Calculated properties

WMoRu [P4/nmm] / SevenNet-l3i5 (machine-learned potential) / bulk modulus: 270 GPa
stannite Ag2CdGeSe4 [I-42m] / PET-MAD-S 1.6+D3(BJ) (machine-learned potential) / bulk modulus: 52 GPa
Ca2HgNP [P4/mmm] / hybrid DFT (HSE06) / bulk modulus: 74 GPa
LaPd5Al2 [I4/mmm] / hybrid DFT (HSE06) / bulk modulus: 126 GPa
SrMg2Cu [R3m] / SevenNet-l3i5 (machine-learned potential) / bulk modulus: 29 GPa
CuIn4AlTe8 [P-42m] / PET-OMat-S (machine-learned potential) / bulk modulus: 23 GPa
LaZn2Ge2 [C2/m] / MACE-MPA-0 (machine-learned potential) / bulk modulus: 71 GPa
W3Pt6CoCu2 [Cmmm] / DFT (PBEsol) / bulk modulus: 262 GPa